Simulation summary

r2SCAN-D4//ωB97X-D3(BJ) run on dissociative electron attachment to gas-phase As(NCO)₃ producing As(NCO)₂⁻ and NCO (remark: not checked against measurements) finished: thermochemical threshold energy at 0 K = 1.37 eV
PBE0-D3(BJ)//ωB97X-D3(BJ) run on gas-phase ion-pair formation e⁻ + OiPr → iPr⁺ + O⁻ + e⁻, parent molecule: isopropoxyl radical (remark: not checked against measurements) finished: thermochemical threshold energy at 0 K = 9.90 eV
CCSD(T)//ωB97X-D3(BJ) run on the gas-phase dissociative ionization e⁻ + InBrI → InI⁺ + Br + 2 e⁻ (remark: not checked against measurements) finished: thermochemical threshold energy at 0 K = 10.24 eV
ωB97M-V//ωB97X-D3(BJ) run on the gas-phase ion-pair formation e⁻ + SiH2(SMe) → SiH(SMe)⁺ + H⁻ + e⁻ (remark: not checked against measurements) finished: thermochemical threshold energy at 0 K = 9.87 eV
B2GP-PLYP-D3(BJ)//ωB97X-D3(BJ) run on the gas-phase dissociative electron attachment e⁻ + ZnH(OiPr) → ZnH⁻ + OiPr (remark: not checked against measurements) finished: thermochemical threshold energy at 0 K = 3.14 eV
B2GP-PLYP-D3(BJ)//ωB97X-D3(BJ) run on the gas-phase ion-pair formation e⁻ + MoMeCl → MoCl⁺ + CH3⁻ + e⁻ (remark: not checked against measurements) finished: thermochemical threshold energy at 0 K = 10.41 eV
CCSD(T)//ωB97X-D3(BJ) run on polar dissociation of an isolated TeO(OH) molecule to TeO⁺ and OH⁻ by electron impact (remark: not checked against measurements) finished: thermochemical threshold energy at 0 K = 10.15 eV
PBE0-D3(BJ)//ωB97X-D3(BJ) run on gas-phase dissociative electron attachment e⁻ + SiCpH2 → SiCpH⁻ (rearranged) + H (remark: not checked against measurements) finished: thermochemical threshold energy at 0 K = 1.60 eV
CCSD(T)//ωB97X-D3(BJ) run on gas-phase ion-pair formation e⁻ + Si(NH2)(NMe2) → Si(NMe2)⁺ + NH2⁻ + e⁻ (remark: not checked against measurements) finished: thermochemical threshold energy at 0 K = 9.86 eV
r2SCAN-D4//ωB97X-D3(BJ) run on the gas-phase dissociative ionization e⁻ + PH2(NHtBu) → PH2⁺ + NHtBu + 2 e⁻ (remark: not checked against measurements) finished: thermochemical threshold energy at 0 K = 12.92 eV
r2SCAN-D4//ωB97X-D3(BJ) run on the gas-phase dissociative electron attachment e⁻ + InEt → In⁻ + C2H5 (remark: not checked against measurements; an atom's spin-orbit lowering may be too small) finished: thermochemical threshold energy at 0 K = 1.27 eV
r2SCAN-D4//ωB97X-D3(BJ) run on polar dissociation of an isolated Cr(CO)₄ molecule to Cr(CO)₃⁻ and CO⁺ by electron impact (remark: not checked against measurements; the double hybrid and the other functionals disagree; a ground state's spin is unsure) finished: thermochemical threshold energy at 0 K = 14.19 eV